Calculated properties

| compound | symmetry | theory | result |
|---|---|---|---|
| KLaO2 | R-3m | HSE06, of the electrons alone, at long wavelengths | linear birefringence 0.169; refractive index (RI) 1.815 |
| GdFeO3-type BiRhO3 | - | G₀W₀@r²SCAN (with r²SCAN's spin-orbit coupling added) | computed minimum direct band gap (G0W0+SOC) 1.45 eV; lowest direct bandgap relative to the fundamental bandgap (one-shot GW with spin-orbit interaction) 0.26 eV |